First-principles data

Gd4Co3Ga16 (space group #123) by r2SCAN+DMFT at 600 K with a fixed double counting -> resistivity change with the assumed scattering rate scaled by 0.1 88 %
Fe2Co3Si (space group #65) by r2SCAN+DMFT at 600 K with a fixed double counting -> resistivity change with the assumed scattering rate scaled by 0.1 12 %, paramagnetic-state power factor at 600 K from dynamical mean-field theory 2.2 μW/(cm K²), κe(600 K) from paramagnetic DMFT 10.4 W/(m·K)
Sr4V3O10 (space group #139), u: 5.8, double counting: fixed, bands: r2scan, kelvin: 600 by r2SCAN+DMFT at 600 K with U = 5.8 eV and a fixed double counting -> resistivity change with the assumed scattering rate scaled by 0.1 64 %
Fe13Ga3 (space group #38) by r2SCAN+DMFT at 600 K with a fixed double counting -> resistivity change with the assumed scattering rate scaled by 0.1 4 %, paramagnetic-state power factor at 600 K from dynamical mean-field theory 0.1 μW/(cm K²), electronic thermal conductivity at 600 K from DMFT 11.2 W/(m·K)
Co4GaGe3 (space group #146), double counting: fixed, bands: r2scan, kelvin: 300 by r2SCAN+DMFT at 300 K with a fixed double counting -> resistivity change with the assumed scattering rate scaled by 0.1 65 %
Ba3ZrRu2O9 (space group #194) by r2SCAN+DMFT at 600 K -> resistivity change with the assumed scattering rate scaled by 0.1 6 %, κe(600 K) from paramagnetic DMFT 0.4 W/(m·K), paramagnetic-state power factor at 600 K from dynamical mean-field theory 0.2 μW/(cm K²)
D03 Fe3Al, j: 0.3, double counting: fixed, bands: r2scan, kelvin: 300 by r2SCAN+DMFT at 300 K with J = 0.3 eV and a fixed double counting -> resistivity change with the assumed scattering rate scaled by 0.1 43 %, paramagnetic-state power factor at 300 K from dynamical mean-field theory 0.0 μW/(cm K²), κe(300 K) from paramagnetic DMFT 7.0 W/(m·K)
MoFeB (space group #62) by r2SCAN+DMFT at 600 K with a fixed double counting -> resistivity change with the assumed scattering rate scaled by 0.1 30 %, κe(600 K) from paramagnetic DMFT 14.6 W/(m·K)
MoMn3B4 (space group Pm) by r2SCAN+DMFT at 600 K with a fixed double counting -> resistivity change with the assumed scattering rate scaled by 0.1 10 %, paramagnetic-state power factor at 600 K from dynamical mean-field theory 0.2 μW/(cm K²), κe(600 K) from paramagnetic DMFT 12.9 W/(m·K)
PrMn2Si2 (space group #139), j: 0.6, double counting: fixed, bands: r2scan, kelvin: 600 by r2SCAN+DMFT at 600 K with J = 0.6 eV and a fixed double counting -> resistivity change with the assumed scattering rate scaled by 0.1 5 %, paramagnetic-state power factor at 600 K from dynamical mean-field theory 0.1 μW/(cm K²), κe(600 K) from paramagnetic DMFT 6.8 W/(m·K)
LuMn2 (space group #63), j: 0.95, double counting: fixed, bands: r2scan, kelvin: 600 by r2SCAN+DMFT at 600 K with J = 0.95 eV and a fixed double counting -> resistivity change with the assumed scattering rate scaled by 0.1 3 %, paramagnetic-state power factor at 600 K from dynamical mean-field theory 0.2 μW/(cm K²), κe(600 K) from paramagnetic DMFT 9.1 W/(m·K)
mu-Nb6Fe7 (space group #166), j: 1.1, double counting: fixed, bands: r2scan, kelvin: 600 by r2SCAN+DMFT at 600 K with J = 1.1 eV and a fixed double counting -> resistivity change with the assumed scattering rate scaled by 0.1 13 %, κe(600 K) from paramagnetic DMFT 16.1 W/(m·K)
TiCo7 (space group Fm-3m) by r2SCAN+DMFT at 600 K with a fixed double counting -> resistivity change with the assumed scattering rate scaled by 0.1 66 %
Ba2YReO6 (space group Fm-3m) by r2SCAN+DMFT at 600 K -> resistivity change with the assumed scattering rate scaled by 0.1 10 %, κe(600 K) from paramagnetic DMFT 0.5 W/(m·K), paramagnetic-state power factor at 600 K from dynamical mean-field theory 0.2 μW/(cm K²)
BiCo2O6 (space group P-31m) by r2SCAN+DMFT at 600 K -> resistivity change with the assumed scattering rate scaled by 0.1 63 %
Mn6Co5Ga (space group #65), j: 0.6, double counting: fixed, bands: r2scan, kelvin: 600 by r2SCAN+DMFT at 600 K with J = 0.6 eV and a fixed double counting -> resistivity change with the assumed scattering rate scaled by 0.1 4 %, paramagnetic-state power factor at 600 K from dynamical mean-field theory 0.1 μW/(cm K²), κe(600 K) from paramagnetic DMFT 13.1 W/(m·K)
W2MoMn3B4 (space group Amm2) by r2SCAN+DMFT at 600 K with a fixed double counting -> resistivity change with the assumed scattering rate scaled by 0.1 12 %, paramagnetic-state power factor at 600 K from dynamical mean-field theory 0.7 μW/(cm K²), κe(600 K) from paramagnetic DMFT 14.0 W/(m·K)
Nb4N5 (space group I4/m) by r2SCAN+DMFT at 600 K -> resistivity change with the assumed scattering rate scaled by 0.1 87 %
SnIrO4 (space group #65) by r2SCAN+DMFT at 600 K -> resistivity change with the assumed scattering rate scaled by 0.1 30 %, κe(600 K) from paramagnetic DMFT 0.7 W/(m·K)
Mn3GaC (space group Pm-3m) by r2SCAN+DMFT at 600 K with a fixed double counting -> resistivity change with the assumed scattering rate scaled by 0.1 3 %, paramagnetic-state power factor at 600 K from dynamical mean-field theory 0.1 μW/(cm K²), κe(600 K) from paramagnetic DMFT 6.9 W/(m·K)
Mn3As (space group #63) by r2SCAN+DMFT at 600 K with a fixed double counting -> resistivity change with the assumed scattering rate scaled by 0.1 0.00 %, paramagnetic-state power factor at 600 K from dynamical mean-field theory 0.2 μW/(cm K²), κe(600 K) from paramagnetic DMFT 6.6 W/(m·K)
Fe5GaAl4 (space group #123) by r2SCAN+DMFT at 600 K with a fixed double counting -> resistivity change with the assumed scattering rate scaled by 0.1 21 %, paramagnetic-state power factor at 600 K from dynamical mean-field theory 0.5 μW/(cm K²), κe(600 K) from paramagnetic DMFT 14.4 W/(m·K)
MnFeGe (space group #164) by r2SCAN+DMFT at 600 K with a fixed double counting -> resistivity change with the assumed scattering rate scaled by 0.1 4 %, paramagnetic-state power factor at 600 K from dynamical mean-field theory 0.3 μW/(cm K²), electronic thermal conductivity at 600 K from DMFT 8.21 W/(m·K)
pyrochlore Y2Ru2O7, double counting: following, bands: r2scan, kelvin: 600 by r2SCAN+DMFT at 600 K -> resistivity change with the assumed scattering rate scaled by 0.1 7 %, paramagnetic-state power factor at 600 K from dynamical mean-field theory 0.1 μW/(cm K²), κe(600 K) from paramagnetic DMFT 0.9 W/(m·K)
Y3Co13B2 (space group #191) by r2SCAN+DMFT at 600 K with a fixed double counting -> resistivity change with the assumed scattering rate scaled by 0.1 32 %, κe(600 K) from paramagnetic DMFT 18.0 W/(m·K)
MnFeGa (space group #194), double counting: fixed, bands: r2scan, kelvin: 600 by r2SCAN+DMFT at 600 K with a fixed double counting -> resistivity change with the assumed scattering rate scaled by 0.1 7 %, paramagnetic-state power factor at 600 K from dynamical mean-field theory 0.4 μW/(cm K²), κe(600 K) from paramagnetic DMFT 9.2 W/(m·K)
D03 Fe3Ga by r2SCAN+DMFT at 600 K with a fixed double counting -> resistivity change with the assumed scattering rate scaled by 0.1 5 %, paramagnetic-state power factor at 600 K from dynamical mean-field theory 0.4 μW/(cm K²), κe(600 K) from paramagnetic DMFT 8.3 W/(m·K)
Fe6CoGe (space group #166), j: 1.5, double counting: fixed, bands: r2scan, kelvin: 600 by r2SCAN+DMFT at 600 K with J = 1.5 eV and a fixed double counting -> resistivity change with the assumed scattering rate scaled by 0.1 2 %, paramagnetic-state power factor at 600 K from dynamical mean-field theory 0.1 μW/(cm K²), κe(600 K) from paramagnetic DMFT 10.0 W/(m·K)
L12 Fe3Ni (space group Pm-3m), j: 1.15, double counting: fixed, bands: r2scan, kelvin: 600 by r2SCAN+DMFT at 600 K with J = 1.15 eV and a fixed double counting -> resistivity change with the assumed scattering rate scaled by 0.1 3 %, paramagnetic-state power factor at 600 K from dynamical mean-field theory 0.0 μW/(cm K²), κe(600 K) from paramagnetic DMFT 13.8 W/(m·K)
CaCoN (space group #131) by r2SCAN+DMFT at 600 K with a fixed double counting -> resistivity change with the assumed scattering rate scaled by 0.1 30 %, paramagnetic-state power factor at 600 K from dynamical mean-field theory 0.2 μW/(cm K²), κe(600 K) from paramagnetic DMFT 12.6 W/(m·K)
LiCo3Ga4 (space group #47) by r2SCAN+DMFT at 600 K with a fixed double counting -> resistivity change with the assumed scattering rate scaled by 0.1 79 %
Ni2In-type MnNiGe by r2SCAN+DMFT at 600 K with a fixed double counting -> resistivity change with the assumed scattering rate scaled by 0.1 0.00 %, paramagnetic-state power factor at 600 K from dynamical mean-field theory 0.1 μW/(cm K²), κe(600 K) from paramagnetic DMFT 7.6 W/(m·K)